| Crystal | Space group | System | Functional | Result |
|---|---|---|---|---|
| Ni3GeSi2 | #25 | - | MACE-MPA-0 (machine-learned potential) | elastic constant C44 85.18 GPa; Poisson's ratio (Hill average) 0.332 |
| CaF2-type PtGa2 | - | at the lattice parameters of PtAl2 | LDA | elastic constant C44 28.59 GPa |
| Pt5InP | P4/mmm | -1.5% biaxial strain in the (001) plane | PBEsol | volume 15.3 Å³ per atom |
| TiWTe8 | #89 | at the lattice parameters of HfWTe8 | PBEsol | calculated band gap 0.00 eV |